DFT results

Ga4AlBAs6 (P3m1), +2% biaxial strain in the (11-20) plane, other dimensions held | HSE06 | calculated bandgap 0.58 eV